{"formula": "amorphous Ga-Zn oxide (Ga:Zn = 1:2)", "case": "Zn atom (bonded to 4 O; to 5 O without the defect; 3.73 Å from the defect) at interstitial H (charge -1; as H on metal; nearest metals Zn at 1.6 Å, Zn at 1.6 Å, Ga at 3.0 Å, Zn at 3.5 Å and Zn at 3.6 Å)", "xc": "DFT (r2SCAN)", "remark": "not checked against measurements; a learned potential made the glass; usually not the lowest form at this charge; includes a lasting rearrangement of the glass; without the cell's charged background, about 0.2 eV higher per unit of positive charge; with the core hole its sign may differ", "ΔE_B(Zn 1s, initial state) with respect to the pristine-film Zn average [eV]": 0.21, "Zn 1s binding energy shift without final-state effects, relative to the same atom in the absence of the defect [eV]": 0.23}
{"formula": "indium zinc oxide (amorphous, 1 In per 2 Zn)", "case": "Zn atom (bonded to 4 O; 3.52 Å from the defect) at an O vacancy holding one H (charge -1; as H on metal; the missing O was bonded to 2 In and 2 Zn; nearest metals In at 1.9 Å, Zn at 2.1 Å, Zn at 2.1 Å, In at 2.2 Å and Zn at 3.5 Å)", "xc": "DFT (r2SCAN)", "remark": "not checked against measurements; a learned potential made the glass; it may ionize in a larger cell; metals trap two of the electrons, and in HSE06 such forms are almost never as stable as charge +1; without the cell's charged background, about 0.2 eV higher per unit of positive charge; with the core hole its sign may differ", "ΔE_B(Zn 1s, initial state) with respect to the pristine-film Zn average [eV]": -0.09, "Zn 1s binding energy shift without final-state effects, relative to the same atom in the absence of the defect [eV]": -0.14}
{"formula": "a-InGaZnO (In:Ga:Zn = 1:3:6)", "case": "Zn atom (bonded to 4 O; 3.70 Å from the defect) at an O vacancy with one H 2.5 Å away (charge -1; as H on metal; the missing O was bonded to 1 Ga and 2 Zn; the metals nearest to the vacant site are Zn at 1.3 Å, Ga at 1.7 Å, Ga at 2.8 Å, Zn at 2.9 Å and Zn at 3.4 Å)", "xc": "DFT (r2SCAN)", "remark": "not checked against measurements; a learned potential made the glass; metals trap two of the electrons, and in HSE06 such forms are almost never as stable as charge +1; without the cell's charged background, about 0.2 eV higher per unit of positive charge; with the core hole its sign may differ", "ΔE_B(Zn 1s, initial state) with respect to the pristine-film Zn average [eV]": -0.07, "Zn 1s binding energy shift without final-state effects, relative to the same atom in the absence of the defect [eV]": -0.25}
{"formula": "gallium zinc oxide (amorphous, 1 Ga per 1 Zn)", "case": "Zn atom (bonded to 4 O; 3.41 Å from the defect) at an O vacancy (charge 0; the missing O was bonded to 3 Ga; nearest metals Ga at 1.6 Å, Ga at 1.7 Å, Ga at 2.4 Å, Zn at 3.0 Å and Zn at 3.4 Å)", "xc": "DFT (r2SCAN)", "remark": "not checked against measurements; a learned potential made the glass; with the core hole its sign may differ", "ΔE_B(Zn 1s, initial state) with respect to the pristine-film Zn average [eV]": 0.30, "Zn 1s binding energy shift without final-state effects, relative to the same atom in the absence of the defect [eV]": 0.27}